Calculated properties

Q: What does HSE06 give for the calcium beryllium selenide CaBe15Se16 (space group P-3m1, no. 164)?
A: The ΔHf is -0.47 eV per atom.

Q: What does r2SCAN+rVV10 give for Cd2ZnBeS4 (space group I-4)?
A: The ΔHf is -0.93 eV per atom.